{"formula": "4H-SiC", "case": "boron–gallium defect pair (BSi–GaSi), 4H polytype, charge -1, C1 symmetry, atom: the defect's B, with 4 C as neighbours", "xc": "DFT (r2SCAN)", "highest single-atom vibrational wavenumber with all other atoms frozen [cm^-1]": 648, "Einstein wavenumber along the intermediate principal axis (all other atoms fixed) [cm^-1]": 606, "lowest principal Einstein frequency of the atom with the rest of the lattice held fixed [cm^-1]": 474}